TASK run on substitutional N on an O site near the amorphous HfO2/amorphous InGa3Zn2O8 interface, 5.5 Å deep in the a-HfO2 layer measured from interface 1, bonded to 4 Hf (remark: one site in one model; a metastable level in HSE06; includes a wider rearrangement of the stack; not converged with the cell's size; the same calculation in HSE06 missed its lab check) finished: ε(+4/+3) − E_VBM, a-InGa3Zn2O8 = 1.26 eV
HISS run on substitutional N on an O site near the amorphous Al2O3/amorphous InGa3Zn2O8 interface, 0.7 Å deep in the a-Al2O3 layer measured from interface 1, bonded to 3 Al (remark: one site in one model; a metastable level in HSE06; includes a wider rearrangement of the stack; its depth differs with its charge; the same calculation in HSE06 missed its lab check) finished: ε(+3/+2) − E_VBM, a-InGa3Zn2O8 = 1.20 eV